Simulation summary

PBEsol on r²SCAN geometries run on clean Al(111) surface after addition of 29.0 F/nm², recoil ejection of F from the surface, momentum imparted along the outward normal to the topmost atom, F, held to the surface by 2 F-Al bonds, 0.83 nm² surface cell at 0 K (remark: the same calculation in r2SCAN missed its lab check on differences between elements' cohesive energies) finished: E_removal (neutral F to infinite separation, unrelaxed) = 8.06 eV
r²SCAN+rVV10 on r²SCAN geometries run on initially bare α-Al2O3(0001), then modified (O replaced by 2 Cl: 2.9 per nm²), recoil ejection of AlCl from the surface, kick along the outward normal to the group fragment of 1 Al and 1 Cl as a whole, which has 2 Al-O and 2 Al-Cl bonds to the surface and whose Al lies 1.64 Å below the highest atom, 1.37 nm² cell at 0 K (remark: not checked against measurements) finished: frozen-atom removal energy (to take neutral fragment of 1 Al and 1 Cl far away with every atom frozen) = 10.44 eV